When ordered NaCd0.5Zn0.5P (#187) is calculated with DFT-PBEsol, the heat of formation is -0.3 eV per atom.